GGA-PBEsol predicts that monoclinic CsBeCl₃ (C2/m) has a lowest optical phonon at the zone centre (negative if imaginary) of 36.30 cm⁻¹, a mean electronic relative permittivity of 2.704 and a long-wavelength refractive index (mean over directions) of 1.645. r2SCAN meta-GGA predicts that orthorhombic ScAuSnS₂Se (Cmcm) has a hole mass (harmonic mean over directions) of 0.334 m_e. GAM predicts that an ultrathin sheet of rhombohedral ordered Hf₀.₂₅Zr₀.₇₅Se₂ (R3̄m) (3-layer slab) has an electron affinity of 5.0 eV. r2SCAN meta-GGA predicts that Al_Sb in famatinite (Cu₃SbS₄) (1 of 4 replaced) has a lattice constant a of 5.331 Å, a lattice constant c of 10.68 Å, a mean distance from the doped site to its 4 nearest neighbours of 2.273 Å and a change in volume per atom of -2.082 %. HSE06 hybrid DFT gives I_Se (next to 3 Cd and 1 Zn) in monoclinic Cd₃Zn₅S₅Se₃ (Pm) (1 of 6 replaced) (remark: doubtful: it includes the strain energy of another functional's geometry) a substitution energy of 2.1 eV. HSE06 hybrid DFT gives neutral V_Zr (site 2 of 2) in monoclinic Zr₃Ta₅C₈ (C2/m) (48-atom supercell, elemental reference states) (remark: doubtful: it includes the strain energy of another functional's geometry) a formation energy of 6.8 eV. OFR2 gives rhombohedral Ag₅In (R32) a density of states within about 0.4 eV of the Fermi level of 0.288 states/eV per atom. GGA-PBEsol gives a (100)-oriented surface of tetragonal MgCd₄S₃Te₂ (I4̄m2) (d_slab = 4.3 Å) a surface energy of 0.3 J/m2. r2SCAN meta-GGA gives neutral Li_Cd (site 3 of 3) in monoclinic RbLiCd₃O₄ (Cm) (simulation box of 27 atoms) a net spin moment of the cell of 1 μB and a largest spin moment on one atom of 0.434 μB. HSE06 hybrid DFT predicts that a (101̄1)-oriented surface of rhombohedral Ag₄In (R3̄m) (d_slab = 10.3 Å) has a work function of 3.9 eV. HSE06 hybrid DFT gives chalcopyrite cadmium silicon diarsenide a volume of 24 Å³/atom. r2SCAN meta-GGA predicts that triclinic Ni₅Sb₂ (P1̄) has a lattice constant a of 5.402 Å, a lattice constant b of 6.077 Å and a lattice constant c of 6.961 Å.